First-principles data

compound; symmetry; case; theory; remark; result
Ge3SSeTe; Cm; (010) surface, 5.9 Å film; PBEsol; -; calculated smallest direct gap 0.755 eV
Mo3NbS3Se5; No. 8; substitutional tellurium on the selenium site (Te_Se) (site 3 of 5), sublattice concentration 1/10; SevenNet-0 (machine-learned potential); doubtful: it includes the strain energy of another functional's geometry; substitution energy 0.51 eV